Computed values

| crystal | case | theory | remark | result |
|---|---|---|---|---|
| GaN(10-10) surface passivated with one fluorine atom on every top-layer gallium and one hydrogen atom on every top-layer nitrogen | etch step *Ga + *NH2 + HF(g) → *Ga-F + NH3(g) (HF turning NH2 into NH3; once the site has reacted with 1 HF), supercell cross-section 0.99 nm² | r²SCAN+rVV10 | - | ΔE_ZPE of adsorption into the pre-reaction state 0.08 eV; ZPVE term in ΔEr (sep. reactants → sep. products) -0.03 eV |
| hydroxylated m-HfO2(-111), OH_t = 2.3 nm⁻² and OH_br = 2.3 nm⁻² (t = terminal, br = bridging) | reaction O-H* + Mn(EtCp)2 → O-Mn(EtCp)* + EtCpH (first ligand exchange), periodic surface cell, 1.31 nm² | r²SCAN+rVV10 | a bond of the adsorbed molecule has already changed; the gas's spin state is unsure | ZPE(adsorbed state before reaction) − ZPE(separated reactants) 0.02 eV |
| Si(100) 2×1 with both atoms of every dimer bearing one Cl | etch step Cl(g) → Cl (on its neighbour Si), with the surface's C-Si (the named bond) parted (the first reaction of Cl• near the C-Si dimer bond of (*Si)2(*SiCl)CCl; C in place of the reacting Si atom), 1.18 nm^2 surface supercell | r²SCAN+rVV10 | without the halogen atom's spin-orbit coupling | ZPE correction to E_ads before reaction 0.01 eV |
| otherwise adsorbate-free AlN(10-10) | reaction N2H4(g) + H* → N2H3* + H2(g) (exchange with a surface group; the molecule's H atom bonds to the surface group's H atom, and the rest of the molecule stays on the surface) at a surface Al atom, slab area 1.23 nm² per cell | r²SCAN+rVV10 | - | change in zero-point energy upon adsorption, before any reaction 0.07 eV; reaction zero-point energy change ΔZPE (infinitely separated reactants to infinitely separated products) -0.19 eV |
| α-cristobalite SiO2(101) with 4.9 single silanols per nm² | reaction O-InEt2* + H2O → O-InEt(OH)* + C2H6 (co-reactant's ligand exchange; following O-H* + InEt3 → O-InEt2* + C2H6; the grafted In is bonded to one O and one OH of the surface), 1.63 nm² cell | r²SCAN+rVV10 | includes a rearrangement of the surface | change in zero-point energy upon adsorption, before any reaction 0.09 eV |
| hydroxylated hexagonal La2O3(0001) (10.0 OH nm⁻²) | reaction O-H* + La(iPrCp)3 → O-La(iPrCp)2* + iPrCpH (first ligand exchange), periodic surface cell, 1.20 nm² | r²SCAN+rVV10 | - | ZPE(adsorbed state before reaction) − ZPE(separated reactants) -0.03 eV; change in the reaction energy on including ZPE, for separated reactants going to separated products 0.01 eV |
| pristine bixbyite In2O3(111) | etch step *InCl + HCl(g) → *InCl-Cl + H (on 1 O) (HCl splitting its H-Cl bond; once the site has reacted with 1 HCl), supercell cross-section 1.78 nm² | r²SCAN+rVV10 | - | ΔE_ZPE of adsorption into the pre-reaction state 0.04 eV |